Calculated properties

formula, system, functional, remark, "reaction energy of filling the O vacancy (negative if favourable) (from ½F2, charge 0 when empty and +1 when filled, Fermi level at the conduction band minimum) [eV]", "reaction energy of filling the O vacancy (negative if favourable) (from ½F2, charge +2 when empty and +1 when filled, Fermi level at the conduction band minimum) [eV]"
single F-for-O substitution in a low-density model of amorphous InGaZnO4 at 5.53 g/cm³, "O site, original bond lengths 1.81 Å (Ga), 1.92 Å (Zn), 2.13 Å (In)", r2SCAN, a learned potential made the glass; not checked against measurements; one site in one model, -4.21, -4.93